DFT results

With r²SCAN, we obtain for ScRu2C2 (space group P-3m1, no. 164) a bulk modulus of 226 GPa.
With r2SCANh, we obtain for SrBe3O4 (space group P-62c, no. 190) a theoretical least direct gap of 5.48 eV and a density of 3.68 g/cm³.